Computed values

Q: What does rev-vdW-DF2 give for the reaction Mo((CH3)3CNH)((CH3)3CN)(NH2)* → Mo((CH3)3CNH2)((CH3)3CN)(NH)* on Mo/N-terminated β-Mo2N(001) (remark: this method puts whole depositions too far uphill; the program warned about an electronic state)?
A: The ΔE of reaction with adsorbates at infinite separation is 0.82 eV.

Q: What does rev-vdW-DF2//r2SCAN+rVV10 give for the reaction C5H13O3Si* + H2 → C5H14O3Si + H* at a full inhibitor layer of trimethoxy(propyl)silane (bound by Si(nPr)(OMe)3 + H* → SiC5H13O2* + CH4O; 2.5 per nm²) on amorphous HfO2 surface with an OH density of 6.7 nm⁻² (1.19 nm² cell) (remark: r2SCAN+rVV10 missed its lab check on layers' densities and losses; one patch of a glass that a learned potential made; the reference surface relaxed to a lower form)?
A: The final-state energy with products adsorbed, relative to reactants at infinite separation is 1.54 eV, the reaction energy to the fully separated products, referenced to the separated reactants is 2.48 eV and the gaseous product desorption energy is 0.94 eV.

Q: What does RPBE//rev-vdW-DF2 give for CH3CC(a) → CH2CC(a) + H(a) on NiSi(111)-Ni/Si (remark: not checked against measurements)?
A: The ΔE of reaction with adsorbates at infinite separation is -0.10 eV.

Task: estimate the optB88-vdW//rev-vdW-DF2 result for the reaction Ru(chd)(CO)3* + O* → Ru(chd)(CO)2* + CO2* on Ru(10-11) (chd: 1,3-cyclohexadiene) (remark: this method puts whole depositions too far uphill).
Answer: ΔE of reaction with adsorbates at infinite separation 0.69 eV

Task: estimate the RPBE//rev-vdW-DF2 result for the surface reaction SiHBr3_ads → SiBr3_ads + H_ads on single-crystal W(110) (remark: not checked against measurements).
Answer: ΔE of reaction with adsorbates at infinite separation -2.28 eV

Task: estimate the optB88-vdW//rev-vdW-DF2 result for the reaction Hf(N(CH3)2)2N* → Hf(N(CH3)2)2* + N* on Hf/N-terminated HfN(100) (remark: this method puts whole depositions too far uphill; the program warned about an electronic state).
Answer: ΔE of reaction with adsorbates at infinite separation 2.50 eV

Task: estimate the r2SCAN+rVV10 result for the reaction O-H* + SiMe3(NHSiMe3) → O-SiMe3* + SiMe3(NH2) (SiMe3(NHSiMe3) = hexamethyldisilazane) on amorphous SiO2 surface with an OH density of 4.1 nm⁻² (1.45 nm² cell) (remark: not checked against measurements; one patch of a glass that a learned potential made; the reference surface relaxed to a lower form; the slab has a lower form).
Answer: final-state energy with products adsorbed, relative to reactants at infinite separation -1.44 eV, reaction energy to the fully separated products, referenced to the separated reactants -0.79 eV and gaseous product desorption energy 0.65 eV

Task: estimate the rev-vdW-DF2 result for the reaction cyclo[CH(SiCl2)CHCHCHCH]* → (Cp)* + SiCl2* on Si-terminated PtSi(011) (axes b < a < c) (remark: not checked against measurements).
Answer: ΔE of reaction with adsorbates at infinite separation 0.64 eV

Task: estimate the HSE06-D3(BJ)//r2SCAN+rVV10 result for the reaction SiHCl(g) → SiHCl* (addition to dangling bonds; the Si atom bridges the two sites) at neighbouring atoms of two dimers in one row (bare Si and bare Si) on clean Si(001)-2×1 (2.36 nm² cell) (remark: not checked against measurements; a state with two lone dangling bonds may have a lower, spin-polarized form).
Answer: ΔE_rxn from the separated reactants to the product -3.28 eV

Q: What does RPBE//rev-vdW-DF2 give for cyclo[C(CH2CH3)CH2CH2CH2CH]* → cyclo[C(CH2CH3)CH2CH2CHCH]* + H* on Ir(111) (remark: not checked against measurements)?
A: The ΔE of reaction with adsorbates at infinite separation is -0.20 eV.

Task: estimate the rev-vdW-DF2 result for H abstraction from CH3OH* to give CH3O* and H* on Mo(110) bearing 1.7 PhEt per nm² (1.75 nm² cell, PhEt: ethylbenzene) (remark: not checked against measurements; the search may have missed a lower arrangement of the layer).
Answer: ΔE of reaction with adsorbates at infinite separation -1.58 eV

Task: estimate the r2SCAN+rVV10//rev-vdW-DF2 result for bond cleavage in adsorbed SiCl2I yielding SiClI* + Cl* on the Mo/Si termination of tetragonal MoSi2(110) (remark: not checked against measurements).
Answer: ΔE of reaction with adsorbates at infinite separation 0.04 eV

Task: estimate the r2SCAN+rVV10//rev-vdW-DF2 result for Rh(CH2CHCH2)(CO)2* → Rh(CH2CHCH2)(CO)* + CO* on Rh(211) (remark: this method puts whole depositions too far uphill; the slab's lower magnetic state isn't used).
Answer: ΔE of reaction with adsorbates at infinite separation -0.43 eV

Task: estimate the r2SCAN+rVV10 result for the reaction Si-Si + NH3 → Si-NH2 + H-Si of one molecule with one Si-Si bond in hydrogenated amorphous silicon (a-Si:H) containing 10% hydrogen (H12Si108 supercell) (at one 2.37 Å bond picked as typical, with the attacked Si bonded to 4 Si, and the leaving Si to 4 Si at angles of 90°, 96° and 116° to the bond) (remark: this method missed its lab check on reaction energies; a learned potential made the glass; other bonds change too; some cells of the glass have a lower form).
Answer: overall reaction energy from the free gas molecule and guest-free glass to the product (negative if downhill) 0.77 eV

Task: estimate the optB88-vdW//rev-vdW-DF2 result for CH* -> C* + H* on Al-terminated RuAl(100) (remark: not checked against measurements).
Answer: ΔE of reaction with adsorbates at infinite separation 0.42 eV

Task: estimate the RPBE//rev-vdW-DF2 result for N(CH3)2_ads → CH3NCH2_ads + H_ads on silicon-terminated CoSi2(111) (remark: not checked against measurements).
Answer: ΔE of reaction with adsorbates at infinite separation 0.37 eV

Task: estimate the rev-vdW-DF2 result for CHNH2* ⟶ CNH2* + H* at the Si-terminated (011) facet of RhSi (MnP structure type, lattice constants b < a < c) (remark: not checked against measurements).
Answer: ΔE of reaction with adsorbates at infinite separation 0.54 eV

Task: estimate the RPBE//rev-vdW-DF2 result for Al(N(CH3)2)3* + TiCl4* → Al(N(CH3)2)3Cl* + TiCl3* on the Al-terminated Al3Ti(110) surface (remark: this method puts whole depositions too far uphill).
Answer: ΔE of reaction with adsorbates at infinite separation 0.60 eV

Q: What does RPBE//rev-vdW-DF2 give for the reaction Al(CH3CH(CH2)CH3)2(iPr-amd)* → Al(CH3CH(CH2)CH3)2* + iPr-amd* on Al/Ni-terminated NiAl(110) (iPr-amd: N,N'-diisopropylacetamidinate) (remark: this method puts whole depositions too far uphill)?
A: The ΔE of reaction with adsorbates at infinite separation is 0.46 eV.

Task: estimate the optB88-vdW//rev-vdW-DF2 result for the reaction TiI4* + Al* → TiI3* + AlI* on Al-terminated γ-TiAl(110) (remark: this method puts whole depositions too far uphill; an adsorbed state has a lower form, perhaps behind a barrier).
Answer: ΔE of reaction with adsorbates at infinite separation -2.07 eV

Task: estimate the r2SCAN+rVV10//rev-vdW-DF2 result for the reaction SiHCH2CHCH2* → CH2CHCH2* + SiH* on Co/Si-terminated CoSi(100) (remark: not checked against measurements; the slab's lower magnetic state isn't used).
Answer: ΔE of reaction with adsorbates at infinite separation 0.37 eV

Q: What does optB88-vdW//rev-vdW-DF2 give for the elementary step SiClI* → SiI* + Cl* on the Ni-terminated (100) surface of δ-Ni2Si (axes b < a < c) (remark: not checked against measurements; an adsorbate has partly split; a bond is so stretched that an adsorbate may be little more than its pieces)?
A: The ΔE of reaction with adsorbates at infinite separation is 0.11 eV.

Q: What does r2SCAN+rVV10 give for the reaction SiMe3(NMe2) → C5H14NSi* + H* (by C-H scission; SiMe3(NMe2) = (dimethylamino)trimethylsilane) on disordered RuO2 on Ru(0001) with an OH density of 3.8 nm⁻² (ruthenium native-oxide model) (1.57 nm² cell) (remark: not checked against measurements; one patch of a glass that a learned potential made)?
A: The final-state energy with products adsorbed, relative to reactants at infinite separation is -2.32 eV.

Q: What does RPBE//rev-vdW-DF2 give for the splitting of CH2CH* into CH2* and CH* on the NbSi2(10-12) surface with silicon as the outermost layer (remark: not checked against measurements)?
A: The ΔE of reaction with adsorbates at infinite separation is -0.14 eV.

Task: estimate the r2SCAN+rVV10 result for the reaction Al-O + HF → Al-F + H-O of one molecule with one Al-O bond in amorphous-phase Zr2Al2O7 (at one 2 Å bond picked as typical, with the attacked Al bonded to 6 O, and the leaving O to 2 Al and 1 Zr at angles of 98° and 126° to the bond) (remark: this method missed its lab check on reaction energies; a learned potential made the glass; other bonds change too; the search is unsure in glasses with a metal; the molecule falls apart with no barrier).
Answer: overall reaction energy from the free gas molecule and guest-free glass to the product (negative if downhill) -0.53 eV

Task: estimate the r2SCAN+rVV10//rev-vdW-DF2 result for SiHCl_ads → SiCl_ads + H_ads on silicon-terminated TaSi2(10-12) (remark: not checked against measurements).
Answer: ΔE of reaction with adsorbates at infinite separation -0.35 eV

Q: What does optB88-vdW//rev-vdW-DF2 give for the reaction Zr(MeCp)* → Zr(cyclo[C(CH2)CHCHCHCH])* + H* on Si-terminated ZrSi2(021) (axes c < a < b) (remark: this method puts whole depositions too far uphill)?
A: The ΔE of reaction with adsorbates at infinite separation is -0.06 eV.

Task: estimate the optB88-vdW//r2SCAN+rVV10 result for the reaction MoOCl4 → MoCl4* + O* on bare WC(0001), ending in W (0.88 nm² cell) (remark: not checked against measurements).
Answer: final-state energy with products adsorbed, relative to reactants at infinite separation -6.70 eV

Q: What does rev-vdW-DF2//r2SCAN+rVV10 give for the reaction Mo(C6H6)2 → Mo(C6H6)* + C6H6 at a full inhibitor layer of aniline (bound by aniline + OH* → C6H6N* + H2O; 4.5 per nm²), less one molecule per cell, on amorphous Al2O3 surface with an OH density of 7.2 nm⁻² (1.11 nm² cell) (remark: not checked against measurements; a structure isn't fully relaxed; one patch of a glass that a learned potential made; the slab has a lower form)?
A: The reaction energy to the fully separated products, referenced to the separated reactants is 1.58 eV.

Q: What does rev-vdW-DF2//r2SCAN+rVV10 give for the reaction MoF6 → MoF6* (between the inhibitors) at a full inhibitor layer of butanal (bound by butanal → C4H7O* + ½ H2; 5.6 per nm²), less one molecule per cell, on bare (100) face of TiN (1.78 nm² cell) (remark: not checked against measurements)?
A: The final-state energy with products adsorbed, relative to reactants at infinite separation is -2.63 eV.

Q: What does r2SCAN+rVV10//rev-vdW-DF2 give for the surface reaction CH3N(CH)CH2CN(CH3)CH3_ads → CH3N(C)CH2CN(CH3)CH3_ads + H_ads on single-crystal Ni(111) (remark: not checked against measurements)?
A: The ΔE of reaction with adsorbates at infinite separation is -0.40 eV.

Task: estimate the r2SCAN+rVV10//rev-vdW-DF2 result for the reaction Ti(N(CH3)2)3* → Ti(N(CH3)2)2* + N(CH3)2* on Si-terminated C49-TiSi2(021) (axes a < c < b) (remark: this method puts whole depositions too far uphill).
Answer: ΔE of reaction with adsorbates at infinite separation -0.63 eV